Simulation summary

formula	case	functional	remark	result
the reaction Ru(acac)2(CO)2* → Ru(acac)2(CO)* + CO* on Al-terminated RuAl(100) precovered with 14.9 Al per nm²	1.61 nm² cell, acac: acetylacetonate	harmonic transition-state theory on r²SCAN+rVV10//rev-vdW-DF2	the same calculation in rev-vdW-DF2 missed its lab check on clean surfaces' barriers; the layer is metastable; may be too fast, as any rise to the separated fragments isn't counted	base-10 logarithm of the reactive sticking coefficient at 300 °C -1.5
Mg at the coincidence interface of Mo(110) with Ti(0001)	substituting on the most compressed Mo site, one solute atom per 1.05 nm², matched at 15:14 surface cells, rotated by 0.4°, Ti strained by 1.4% and -0.6%	DFT (r2SCAN)	not checked against measurements; an idealized interface, with no sites tried inside the Ti; the partner has distorted; a lower, rearranged form isn't counted	segregation energy from substitutional solution in bulk molybdenum (negative when the solute is bound) 0.35 eV
C54-type TiSi₂(001), clean and reconstructed, after Br adsorption at 11.5 nm⁻²	1.57 nm² cell	r²SCAN+rVV10	a rebuilt layer, which a real surface needn't reach	work function (WF) 5.27 eV; modification-induced work function change, ΔΦ 0.77 eV
formation of [Ba(C₅H₇O₂)(H₂O)₇]⁺ from [Ba(H₂O)₉]²⁺ and C₅H₇O₂⁻ with release of 2 H₂O in aqueous solution	ligand, in any protonation state: acetylacetonate	ωB97M-V/SMD//B3LYP-D4 with no outer waters	this method missed its lab check; the method's mean absolute error on like measurements is 9.3 log units	binding constant expressed as log10 K at 25 °C 5.1; ΔG°_rxn(25 °C) -28.9 kJ/mol
a Ge dangling bond (backed by two Ge and one Si) near the interface of SiO2 on relaxed Si0.25Ge0.75(001)	0.5 Å into the Si0.25Ge0.75 from interface 2, total charge 0, reaction: Ge• + H2O → Ge-OH + H	LC-ωPBE	one path at one site in one model; the released atom ends up bonded, not free; an end point may not be fully relaxed; more than one step, with one saddle converged; not checked against measurements	activation energy of the forward reaction 2.01 eV
ZnEt2 adsorbed on bare α-Al2O3(1-102)	coverage 0.82 per nm², intact	r²SCAN+rVV10 in VASP	not checked against measurements	adsorbate binding energy Eb (more negative = stronger binding) -1.72 eV
reaction Si₃H₈* → SiH₃SiH₂SiH₂* + H* on Si-terminated NiSi₂(111) precovered with 1.7 PF₃ per nm²	1.15 nm² cell	rev-vdW-DF2	not checked against measurements; an adsorbed state may be short-lived	ΔE_rxn (species adsorbed separately) -0.72 eV
Co(tmeda)Cl2 adsorbed on Si-terminated CoSi2(111) precovered with 8.1 Cl per nm²	1.49 nm² cell, tmeda: tetramethylethylenediamine	optB88-vdW//rev-vdW-DF2	the same calculation in rev-vdW-DF2 missed its lab check on clean surfaces; the surface itself rearranges	adsorption energy ΔE_ads (exothermic negative) -1.14 eV